We ran r2SCAN+rVV10 with HSE06 band edges on the CaSe(100)/BeO(10-10) heterojunction and found that its band offset VBM(CaSe) − VBM(BeO) is 2.92 eV and its band offset CBM(CaSe) − CBM(BeO) is -3.83 eV. When P-3m1 NiTe2(0001) on F-43m ZnS(110), fit 3 is calculated with r2SCAN+rVV10, the smallest cross-interface atomic separation is 2.98 angstrom and the interface dipole is -0.217 eV. We ran r2SCAN on Si(111) contacted by WGe2 and found that its interfacial energy is 0.998 J m⁻². We ran r2SCAN on InZrTe (P4/nmm) and found that its calculated band gap Eg is 0.00 eV. When R-3c Al2O3(0001) on P42/mnm SnO2(100) is calculated with r2SCAN+rVV10, the interface separation energy is 0.776 J m⁻², the smallest cross-interface atomic separation is 1.87 angstrom and the interface dipole is -0.319 eV. When hexagonal MoTe2(0001) with a SnS2(0001) overlayer is calculated with r2SCAN+rVV10, the interface separation energy is 0.303 J m⁻², the smallest cross-interface atomic separation is 3.86 angstrom and the interface dipole is 0.271 eV. We ran r2SCAN+rVV10 on Al2Si3C4O (P21) and found that its ρ is 3.15 g/cm^3, its energy relative to the most stable decomposition products is 101 meV per atom and its cohesive energy Ec is 6.27 eV atom⁻¹. When the Ir-Pt-Be compound IrPtBe4 (F222) is calculated with r2SCAN, the compression modulus is 206 GPa. When CuAu3(111) with a Rh(111) overlayer is calculated with r2SCAN+rVV10, the interface separation energy is 3.21 J m⁻², the smallest cross-interface atomic separation is 2.54 angstrom and the work function difference (Rh minus CuAu3) is 0.0223 eV. When the WSe2(0001)/BeS(110) heterojunction, coincidence cell 2 is calculated with r2SCAN+rVV10 with HSE06 band edges, the band offset VBM(WSe2) − VBM(BeS) is 1.92 eV and the band offset CBM(WSe2) − CBM(BeS) is -0.741 eV. We ran r2SCAN+rVV10 on CaMg2N2(0001) with a Ba4Ta2O9(0001) overlayer and found that its interface separation energy is 0.715 J m⁻², its smallest cross-interface atomic separation is 1.99 angstrom and its interface dipole is -2.67 eV. We ran r2SCAN+rVV10 on Si(100) with a SnO(001) overlayer and found that its smallest cross-interface atomic separation is 2.57 angstrom and its interface dipole is -0.866 eV. We ran r2SCAN+rVV10 on an Ir(001)/Y2Si2O7(110) stack and found that its interfacial distance is 2.06 angstrom. We ran r2SCAN+rVV10 on BaSnO3(110) with a Rb2SnCl6(110) overlayer and found that its interface separation energy is 0.735 J m⁻², its smallest cross-interface atomic separation is 1.99 angstrom and its interface dipole is -0.421 eV. We ran r2SCAN on Ta3Re3Co2B (tantalum rhenium cobalt boride) (P-62m) and found that its shear modulus G is 116 GPa and its Young's modulus is 305 GPa. We ran r2SCAN on the Y-Co-Ni-Al compound Y3CoNi2Al3 (P-62m) and found that its ρ is 5.38 g/cm^3, its energy relative to the most stable decomposition products is 28 meV per atom, its cohesive energy Ec is 4.63 eV atom⁻¹ and its Fermi-level density of states is 0.78 per eV per atom. When AlMgNaS4Zn (I-4) is calculated with PBE0, the ΔEf is -1.30 eV atom⁻¹. We ran r2SCAN+rVV10 with HSE06 band edges on Bi2Te3/GeH bilayer and found that its band offset CBM(Bi2Te3) − CBM(GeH) is -1.84 eV. We ran r2SCAN on Ni9AlGe2 (nickel aluminum germanide) (P4/mmm) (remark: the magnetic order is undecided) and found that its highest magnetic moment on any atom is 0.36 μ_B, its magnetisation μ0M is 0.13 T, its modulus of the electron spin polarization P(EF) is 74 % and its E(lowest non-FM order) − E(FM) is 1 meV per magnetic atom. We ran r2SCAN+rVV10 with HSE06 band edges on the ZnWO4(010)/BaNiO3(11-20) heterojunction and found that its band offset VBM(ZnWO4) − VBM(BaNiO3) is 0.0389 eV and its band offset CBM(ZnWO4) − CBM(BaNiO3) is 1.19 eV. We ran r2SCAN+rVV10 on BL ScTe3 and found that its interfacial normal stiffness is 55.9 GPa/nm, its interfacial shear stiffness is 13.4 GPa/nm and its interlayer gap measured between outermost atom centers is 3.74 angstrom. We ran r2SCAN+rVV10 on BaSnO3(100) with a ZnSe(110) overlayer, coincidence cell 3 and found that its interface separation energy is 0.749 J m⁻², its smallest cross-interface atomic separation is 1.99 angstrom and its interface dipole is 0.838 eV. We ran r2SCAN on Zn2MnO3 (zinc manganese oxide) (Cmc21) and found that its highest magnetic moment on any atom is 3.96 μ_B, its magnetisation μ0M is 0.00 T and its E(lowest non-FM order) − E(FM) is -51 meV per magnetic atom. We ran r2SCAN+rVV10 with HSE06 band edges on Fm-3m Na2O(111) on P-3m1 Pr2O3(0001) (remark: 4f levels left out) and found that its band offset VBM(Na2O) − VBM(Pr2O3) is 0.518 eV and its band offset CBM(Na2O) − CBM(Pr2O3) is -1.09 eV. We ran r2SCAN+rVV10 with HSE06 band edges on the AgCl(100)/Ba3MgNb2O9(01-11) heterojunction and found that its band offset VBM(AgCl) − VBM(Ba3MgNb2O9) is 1.63 eV and its band offset CBM(AgCl) − CBM(Ba3MgNb2O9) is -0.269 eV. When the ZnO(11-20)/SnO(001) heterojunction is calculated with r2SCAN+rVV10 with HSE06 band edges, the band offset VBM(ZnO) − VBM(SnO) is -1.64 eV and the band offset CBM(ZnO) − CBM(SnO) is 0.639 eV. We ran r2SCAN+rVV10 with HSE06 band edges on the Ta3N5(110)/AlGa3N4(010) [wurtzite (11-20)] heterojunction and found that its band offset VBM(Ta3N5) − VBM(AlGa3N4) is 0.0118 eV and its band offset CBM(Ta3N5) − CBM(AlGa3N4) is -1.49 eV. When Al(100) on top of BeTe(100), coincidence cell 2 is calculated with r2SCAN+rVV10 with HSE06 band edges (remark: this method failed a lab check: a barrier's change between two metals on one substrate), the n-type Schottky barrier is 1.59 eV and the p-type Schottky barrier is 0.789 eV. We ran r2SCAN+rVV10 with HSE06 band edges on Ni3N(10-11) on top of AlSb(110) (remark: this method failed a lab check: a barrier's change between two metals on one substrate) and found that its n-type Schottky barrier is 0.824 eV and its p-type Schottky barrier is 0.730 eV. When SrTiO3(100) with a Co2MnGe(110) overlayer, coincidence cell 3 is calculated with r2SCAN+rVV10 (remark: this method failed a lab check: work of separation), the interface separation energy is 1.57 J m⁻². When BaThN2 (barium thorium nitride) (P63/mmc) is calculated with r2SCAN, the ρ is 8.40 g/cm^3, the energy relative to the most stable decomposition products is -91 meV per atom and the cohesive energy Ec is 5.80 eV atom⁻¹. We ran r2SCAN+rVV10 on Ag2BaS2(0001) with a ZnTe(111)B overlayer and found that its interface separation energy is 1.02 J m⁻², its smallest cross-interface atomic separation is 2.27 angstrom and its interface dipole is 0.901 eV.